DFT results

crystal; space group; case; method; remark; result; expt.
InZnRhSr; R3m, no. 160; -; PET-OMAD-S (machine-learned potential); -; volume 23.6 Å³ per atom; -
Mo3TaS7Se; P3m1, no. 156; Br_S center (site 3 of 7), 1 in 28; r²SCAN+D3(BJ); -; "cell parameter a 3.226 Å; cell length c 24.89 Å; average bond length at the dopant site (3 nearest neighbors) 2.663 Å; relative variation of the volume per atom 0.627 %"; -
Cu2Y3(100); Cmmm, no. 65; 4.4 Å film; PBEsol; -; vacuum work function 3.10 eV; -
Ti2ScCa2BaO9; P-3m1, no. 164; -; rMS-RPBEl; -; volume 12.9 Å³ per atom; -
Hf5CN4; I4/mmm, no. 139; neutral Vac_Hf center (next to 1 C and 5 N), 50-atom cell; BEEF-vdW; -; electronic density of states near the Fermi level (within about 0.4 eV) 0.244 states/eV per atom; -
Al2Fe5MnNb4; Amm2, no. 38; -; PET-OMat-S (machine-learned potential); -; volume 13.8 Å³ per atom; -
Ca2SnO4; Pbam; Y substituting for Sn, 1 in 4; LDA; -; "total magnetization of the cell 0.991 μB; maximum atom-resolved spin moment 0.216 μB"; -
FeGa2Al6; -; (10-10) film, about 12 Å thick (on the ordered crystal's own axes), with Tl for the outermost Al; PBEsol; -; net spin moment 0.04 μB per atom; -
Bi2Ti2O7; C2/m; (110) surface, 5.6 Å film; PBEsol+DMFT; -; calculated band gap Eg 3.38 eV; bulk Bi2Ti2O7 (Fd-3m): band gap 2.9 eV (powder)
Ga2CuRh4Y; P4/mmm, no. 123; -; HISS; -; electronic density of states near the Fermi level (within about 0.4 eV) 0.290 states/eV per atom; -
Au12AgZn3; P4/mmm; neutral Au interstitial, 32-atom cell, from the pure elements; PBEsol; -; formation energy 2.78 eV; -
Cu3Ti; Pm-3m, no. 221; -; r²SCAN; -; net spin moment 0.41 μB per atom; -
SnSi3C2Ge2; C2, no. 5; neutral Vac_Sn center, 32-atom cell; r²SCAN; -; "calculated widest DOS gap near the Fermi level EF 0.224 eV; calculated energy gap between occupied and unoccupied states 0.000 eV"; -
CdSn5Se6; C2/m; (010) surface, 18.8 Å film; PBEsol; -; ionization potential (IP) 4.28 eV; -
V2Ti4C3N3; P3m1, no. 156; neutral C_N center (site 2 of 3), 48-atom cell; GAM; doubtful: the cells may differ in a second way, such as a distortion that only some of them made, so their differences needn't come from the stated change; electronic density of states near the Fermi level (within about 0.4 eV) 0.445 states/eV per atom; -
TeSeF; P-1; As substituting for Se, 1 in 12; rVV10; -; calculated energy gap between occupied and unoccupied states 0.000 eV; -
In3WTi4; P4/mmm, no. 123; neutral In_W center, 32-atom cell, from the pure elements; LDA; doubtful: it includes the strain energy of another functional's geometry; formation energy 0.12 eV; -
Si3C; P-6m2, no. 187; O_C center, 1 in 8; BEEF-vdW; -; substitution energy E_sub -1.75 eV; -
PdZn8; I4/mmm; Ag substituting for Zn (next to 2 Pd and 10 Zn), 1 in 24; r²SCAN; -; substitution energy E_sub -0.12 eV; -
L12 Rh3V; -; Mo_V center, 1 in 8; r²SCAN; -; substitution energy E_sub 0.74 eV; -
TlLi2AsS4; I-42m, no. 121; -; AM05; -; volume 22.4 Å³ per atom; -
NiSrSi2; R-3m, no. 166; -; PBEsol; -; electronic density of states near the Fermi level (within about 0.4 eV) 0.372 states/eV per atom; -
zinc-blende MgSe; F-43m, no. 216; Re_Mg center, 1 in 27; BLYP; -; "total magnetization of the cell 0.998 μB; maximum atom-resolved spin moment 0.570 μB"; -
InAgLaSr(110); F-43m, no. 216; 5.5 Å film; SevenNet-l3i5 (machine-learned potential); -; specific surface energy 0.35 J m-2; -
2H-SiC; -; Au_Si center, 6.25% Au; WC; doubtful: the moment doesn't fit the electron count, so bands are partly filled on this k-mesh; "total magnetization of the cell 2.748 μB; maximum atom-resolved spin moment 0.552 μB"; -
RhMnTiHf; P4mm, no. 99; -; PBEsol; -; volume 14.7 Å³ per atom; -
Al2O3(001); P21/c, no. 14; 5.0 Å film; BLYP; doubtful: it includes the strain energy of another functional's geometry; specific surface energy 0.80 J m-2; Al2O3 (phase not stated): mean surface energy 0.905 J/m² (polycrystal)
Sr2ZnO3; Immm; S substituting for O (next to 1 Zn), 1 in 15; r²SCAN; -; substitution energy E_sub 2.22 eV; -
CuRh5(101); P4/mmm, no. 123; 10.4 Å film; SOGGA; doubtful: it includes the strain energy of another functional's geometry; specific surface energy 2.77 J m-2; -
pseudobrookite Ti2MgO5; -; vanadium on the Ti site, 1 in 12; r²SCAN; -; "total magnetization of the cell 1 μB; maximum atom-resolved spin moment 0.774 μB"; -
ScGaAlP3; C222; -; HSE06; -; formation energy -0.72 eV/atom; -
HfZr3S6Se2; P2/m; Ta substituting for Zr (site 3 of 3), 1 in 6; r²SCAN+D3(BJ); -; substitution energy E_sub 2.22 eV; -